Computed values

Compound, Space group, Functional, Result
NbGa, Cmcm, DFT (r2SCAN), absorption of a small sphere in water (400 to 700 nm) 13 μm²/μm³; absorption of a small sphere in water (700 to 1350 nm) 4.9 μm²/μm³
TlSbO4, Cmmm, DFT (r2SCAN), mean Bader basin volume (Tl) 14.8 Å³; mean Bader basin volume (Sb) 9.6 Å³; mean Bader basin volume (O) 13.7 Å³
AgAu5Zn, P4/mmm, DFT (r2SCAN), mean Bader charge (Ag) 0.30 e; mean Bader charge (Au) -0.19 e; mean Bader charge (Zn) 0.64 e
MgInAlS4, Imma, DFT (r2SCAN), nearest neighbours (Al–S) 2.27 Å; nearest neighbours (Mg–S) 2.57 Å; nearest neighbours (In–S) 2.60 Å
CsTa4S8, R-3m, r2SCAN+rVV10, interband ε2 (0.5 eV) 3.4; interband ε2 (0.75 eV) 7.3; interband ε2 (1 eV) 3.8; interband ε2 (1.25 eV) 4.2; interband ε2 (1.5 eV) 5.7; interband ε2 (2 eV) 2.1
La2Rh4Sn3As, P-4m2, DFT (r2SCAN), states at the Fermi level per eV per atom of its element (La 5d) 0.69; states at the Fermi level per eV per atom of its element (La 4f) 0.072; states at the Fermi level per eV per atom of its element (Rh 4d) 0.44; states at the Fermi level per eV per atom of its element (Sn 5s) 0.035; states at the Fermi level per eV per atom of its element (Sn 5p) 0.40; states at the Fermi level per eV per atom of its element (As 4s) 0.023
Y3Ru, Cmcm, DFT (r2SCAN), reflectance (450 nm) 53 %; reflectance (550 nm) 51 %; reflectance (633 nm) 53 %; reflectance (650 nm) 53 %
HfZrNiP, P21/m, DFT (r2SCAN), reflectance (450 nm) 43 %; reflectance (550 nm) 42 %; reflectance (633 nm) 46 %; reflectance (650 nm) 46 %
YPo, Fm-3m, r2SCAN+rVV10, plasma frequency 5.40 eV; rms Fermi velocity 7.13 ×10⁵ m/s; resistivity times mean free path 12.8 ×10⁻¹⁶ Ω m²
AuIn5S8, F-43m, GW (G₀W₀@HSE06), calculated least direct gap 1.01 eV; quasiparticle weight at valence top 0.76; quasiparticle weight at conduction bottom 0.79; calculated band gap with spin-orbit coupling 0.85 eV; calculated least direct gap with spin-orbit coupling 0.99 eV
NaSCN, Pnma, DFT (r2SCAN), mean Bader charge (Na) 0.88 e; mean Bader charge (C) 0.54 e; mean Bader charge (N) -1.50 e; mean Bader charge (S) 0.07 e
CaPd12Bi3, P4/mmm, DFT (r2SCAN), "electrons per atom (filled shells, Pd 4d) 9.4; band centre from the Fermi level (filled shells, Pd 4d) -2.76 eV; electrons per atom (filled shells, Bi 6s) 1.7; band centre from the Fermi level (filled shells, Bi 6s) -11.44 eV; electrons per atom (filled shells, Bi 6p) 2.9; band centre from the Fermi level (filled shells, Bi 6p) -4.75 eV"
Ti4ZnGeC2, P-6m2, DFT (r2SCAN), absorption of a small sphere in water (400 to 700 nm) 15 μm²/μm³; absorption of a small sphere in water (700 to 1350 nm) 6.0 μm²/μm³
BaCu5AuP2, P4/mmm, DFT (r2SCAN), shear modulus 28.0 GPa; Young's modulus 75.1 GPa; Poisson ratio 0.34; density 7.83 g/cm³; hydrostatic bulk modulus 79.5 GPa; universal anisotropy index 2.9
La2HfN2Te2, I4/mmm, DFT (r2SCAN), mean Bader charge (La) 1.81 e; mean Bader charge (Hf) 2.24 e; mean Bader charge (N) -1.80 e; mean Bader charge (Te) -1.13 e
Sm2Cu(SO4)2(TeO3)2, P-1, DFT (r2SCAN), electron mass (at 14° from the normal to the bc plane) 40 m_e